Calculated properties

[DFT-HSE06] Rb2NaTlTe4 [P-6m2]: calculated band gap = 1.3 eV
[r²SCAN+D3] F2H2Si [#14]: net moment = 0.0 μB/atom
[PBEsol, fully quasi-harmonic] Ir15U3Zr2 [#123]: mean linear thermal expansion at 300 K in the full quasi-harmonic approximation by PBEsol = 6.8 10⁻⁶/K
[DFT-HSE06] Li2AuBi [F-43m]: calculated band gap = 0.0 eV